Computed values

crystal, space group, system, theory, remark, result
InGaZnO4, P2/m, "Zn on Ga's site next to Zn on Ga's site, Ga and Zn ordered in rows, charge 0, spin 1, about C2h symmetry, nucleus: O with 3 Zn at 2.01 to 2.04 Å, with the most spin, mean of 2 alike", HSE, -, isotropic part of the ¹⁷O hyperfine tensor -26.8 MHz; anisotropic ¹⁷O hyperfine coupling constant b (A∥ = a + 2b) -59.9 MHz; C_Q(¹⁷O) -13.2 MHz; EFG asymmetry parameter η 0.12; integrated spin magnetization in the atom's Voronoi volume 0.822 electrons; s-orbital spin population in the atom's PAW sphere 0.013 electrons
monoclinic Ga2O3, -, "H interstitial complexed with Ga-site Mg, charge +1, spin 1/2, on the Ga site with 6 O at a mean 2.00 Å, about C1 symmetry, nucleus: O with 3 Ga at 1.85 to 1.93 Å, 2.77 Å from the atom with the most spin", HSE, -, isotropic part of the ¹⁷O hyperfine tensor -4.29 MHz; anisotropic ¹⁷O hyperfine coupling constant b (A∥ = a + 2b) -5.48 MHz; C_Q(¹⁷O) 6.68 MHz; EFG asymmetry parameter η 0.11; integrated spin magnetization in the atom's Voronoi volume 0.028 electrons; s-orbital spin population in the atom's PAW sphere 0.001 electrons
alpha-quartz SiO2, P3221, "interstitial Ir, charge +1, spin 1, about C2 symmetry, nucleus: O with 2 Si at 1.61 to 1.62 Å, 3.59 Å from the atom with the most spin, mean of 2 alike", PBEsol on HSE06 geometries, -, isotropic part of the ¹⁷O hyperfine tensor -0.93 MHz; anisotropic ¹⁷O hyperfine coupling constant b (A∥ = a + 2b) -0.31 MHz; C_Q(¹⁷O) -5.07 MHz; integrated spin magnetization in the atom's Voronoi volume 0.004 electrons
zircon (ZrSiO4), -, "Si vacancy defect, charge -3, spin 1/2, about Cs symmetry, nucleus: O with 2 Zr at 1.91 to 1.98 Å, 2.62 Å from the atom with the most spin", HSE, this charge is never the stable one, isotropic part of the ¹⁷O hyperfine tensor -6.85 MHz; anisotropic ¹⁷O hyperfine coupling constant b (A∥ = a + 2b) -3.03 MHz; C_Q(¹⁷O) 1.93 MHz; EFG asymmetry parameter η 0.02; integrated spin magnetization in the atom's Voronoi volume 0.014 electrons; s-orbital spin population in the atom's PAW sphere 0.001 electrons
wurtzite ZnO, "P6_3mc, No. 186", "Zn vacancy defect complexed with O-site N, charge 0, spin 1/2, about C1 symmetry, nucleus: O with 4 Zn at 1.92 to 1.99 Å, 2.79 Å from the atom with the most spin", PBEsol on HSE06 geometries, this charge is never the stable one, isotropic part of the ¹⁷O hyperfine tensor -0.65 MHz; anisotropic ¹⁷O hyperfine coupling constant b (A∥ = a + 2b) -3.35 MHz; C_Q(¹⁷O) -0.91 MHz; integrated spin magnetization in the atom's Voronoi volume 0.018 electrons
rutile GeO2, "P4_2/mnm, No. 136", "Ge-site Cu, charge -1, spin 1, about D2h symmetry, nucleus: O with 2 Ge at 1.84 to 1.86 Å and 1 Cu at 1.94 Å, 1.94 Å from the atom with the most spin, mean of 4 alike", DD-PBE0 on HSE06 geometries, -, isotropic part of the ¹⁷O hyperfine tensor -33.5 MHz; anisotropic ¹⁷O hyperfine coupling constant b (A∥ = a + 2b) -12.4 MHz; C_Q(¹⁷O) 8.31 MHz; integrated spin magnetization in the atom's Voronoi volume 0.135 electrons
Si2N2O, Cmc21, "Cu on Si's site, charge -1, spin 1, about C1 symmetry, nucleus: O with 1 Si at 1.59 Å and 1 Cu at 1.82 Å, 1.82 Å from the atom with the most spin", PBEsol on HSE06 geometries, -, isotropic part of the ¹⁷O hyperfine tensor -20.0 MHz; anisotropic ¹⁷O hyperfine coupling constant b (A∥ = a + 2b) -7.27 MHz; C_Q(¹⁷O) -3.25 MHz; integrated spin magnetization in the atom's Voronoi volume 0.160 electrons
monoclinic ZrO2, P21/c, "vacancy of O, charge +1, spin 1/2, on the O site with 3 Zr at a mean 2.09 Å, about C1 symmetry, nucleus: O with 3 Zr at 2.04 to 2.19 Å, 3.78 Å from the atom with the most spin", r2SCAN on HSE06 geometries, in a test radical the isotropic part was over 25% off the all-electron value, isotropic part of the ¹⁷O hyperfine tensor -6.62 MHz; anisotropic ¹⁷O hyperfine coupling constant b (A∥ = a + 2b) -1.64 MHz
B1 MgO, -, "O-site N, charge +1, spin 1, about D3d symmetry, nucleus: O with 6 Mg at 2.10 to 2.15 Å, 2.92 Å from the atom with the most spin, mean of 6 alike", r2SCAN on HSE06 geometries, in a test radical the isotropic part was over 25% off the all-electron value, isotropic part of the ¹⁷O hyperfine tensor -5.42 MHz; anisotropic ¹⁷O hyperfine coupling constant b (A∥ = a + 2b) -5.54 MHz
hexagonal La2O3, "P-3m1, No. 164", "O vacancy defect complexed with an O vacancy defect, charge -3, spin 3/2, on the O site with 4 La at a mean 2.39 Å and the O site with 4 La at a mean 2.39 Å, about C2h symmetry, nucleus: O with 4 La at 2.34 to 2.44 Å, 4.65 Å from the atom with the most spin, mean of 4 alike", PBEsol on HSE06 geometries, the ground state is unsure, isotropic part of the ¹⁷O hyperfine tensor -0.17 MHz; anisotropic ¹⁷O hyperfine coupling constant b (A∥ = a + 2b) -0.42 MHz; integrated spin magnetization in the atom's Voronoi volume 0.031 electrons
HfO2, Pca21, "vacancy of O, charge +1, spin 1/2, on the O site with 3 Hf at a mean 2.10 Å, about C1 symmetry, nucleus: O with 3 Hf at 2.01 to 2.19 Å, 3.73 Å from the atom with the most spin", r2SCAN on HSE06 geometries, the electron may be partly the host's own; in a test radical the isotropic part was over 25% off the all-electron value, isotropic part of the ¹⁷O hyperfine tensor -9.49 MHz; anisotropic ¹⁷O hyperfine coupling constant b (A∥ = a + 2b) -2.57 MHz
α-Al2O3, R-3c, "Si on Al's site next to a vacancy of O, charge -2, spin 1/2, about C1 symmetry, nucleus: O with 3 Al at 1.78 to 1.85 Å, 2.37 Å from the atom with the most spin", PBEsol on HSE06 geometries, -, isotropic part of the ¹⁷O hyperfine tensor -77.3 MHz; anisotropic ¹⁷O hyperfine coupling constant b (A∥ = a + 2b) -10.7 MHz; integrated spin magnetization in the atom's Voronoi volume 0.083 electrons
bixbyite In2O3, Ia-3, "Sn on In's site next to a vacancy of In, charge -1, spin 1/2, on the In site with 6 O at a mean 2.18 Å and the In site with 6 O at a mean 2.19 Å, about C1 symmetry, nucleus: O with 3 In at 2.10 to 2.13 Å, 3.04 Å from the atom with the most spin", PBEsol on HSE06 geometries, this charge is never the stable one, isotropic part of the ¹⁷O hyperfine tensor -11.1 MHz; anisotropic ¹⁷O hyperfine coupling constant b (A∥ = a + 2b) -20.6 MHz; C_Q(¹⁷O) 1.40 MHz; integrated spin magnetization in the atom's Voronoi volume 0.139 electrons
HfZrO4, Pc, "Ga on Hf's site, polar orthorhombic phase, Hf and Zr in alternate (001) planes, charge +1, spin 1, about C1 symmetry, nucleus: O with 2 Hf at 2.09 to 2.19 Å, 1 Zr at 2.24 Å and 1 O at 2.26 Å, 5.03 Å from the atom with the most spin", HSE, "a lower, rearranged state exists", isotropic part of the ¹⁷O hyperfine tensor -29.8 MHz; anisotropic ¹⁷O hyperfine coupling constant b (A∥ = a + 2b) -30.4 MHz; C_Q(¹⁷O) -5.00 MHz; EFG asymmetry parameter η 0.10; integrated spin magnetization in the atom's Voronoi volume 0.371 electrons; s-orbital spin population in the atom's PAW sphere 0.010 electrons
anatase TiO2, I41/amd, "Cu on Ti's site, charge +1, spin 2, about Cs symmetry, nucleus: O with 3 Ti at 1.90 to 2.04 Å, 3.87 Å from the atom with the most spin, mean of 2 alike", PBEsol on HSE06 geometries, "a lower, rearranged state exists", isotropic part of the ¹⁷O hyperfine tensor -2.11 MHz; anisotropic ¹⁷O hyperfine coupling constant b (A∥ = a + 2b) -2.93 MHz; C_Q(¹⁷O) 1.16 MHz; integrated spin magnetization in the atom's Voronoi volume 0.085 electrons
4H-SiC, -, "O interstitial complexed with C-site N, 4H polytype, charge 0, spin 1/2, on the quasi-cubic site of C, about Cs symmetry, nucleus: O with 1 C at 1.41 Å and 2 Si at 1.62 to 2.07 Å, part of the defect, 1.62 Å from the atom with the most spin", HSE, this charge is never the stable one, isotropic part of the ¹⁷O hyperfine tensor -15.9 MHz; anisotropic ¹⁷O hyperfine coupling constant b (A∥ = a + 2b) -0.23 MHz; C_Q(¹⁷O) -8.82 MHz; EFG asymmetry parameter η 0.38; integrated spin magnetization in the atom's Voronoi volume 0.006 electrons; s-orbital spin population in the atom's PAW sphere 0.002 electrons
cubic Y2O3, "Ia-3, No. 206", "O vacancy defect complexed with an O vacancy defect, charge +1, spin 1/2, about C2 symmetry, nucleus: O with 4 Y at 2.24 to 2.32 Å, 4.5 Å from the atom with the most spin, mean of 2 alike", r2SCAN on HSE06 geometries, in a test radical the isotropic part was over 25% off the all-electron value, isotropic part of the ¹⁷O hyperfine tensor -8.05 MHz; anisotropic ¹⁷O hyperfine coupling constant b (A∥ = a + 2b) -1.95 MHz
cassiterite (SnO2), -, "O-site N, charge +3, spin 1, about C1 symmetry, nucleus: O with 3 Sn at 2.05 to 2.09 Å, 2.55 Å from the atom with the most spin", HSE, this charge is never the stable one, isotropic part of the ¹⁷O hyperfine tensor -8.07 MHz; anisotropic ¹⁷O hyperfine coupling constant b (A∥ = a + 2b) -4.58 MHz; C_Q(¹⁷O) 6.54 MHz; EFG asymmetry parameter η 0.37; integrated spin magnetization in the atom's Voronoi volume 0.050 electrons; s-orbital spin population in the atom's PAW sphere 0.002 electrons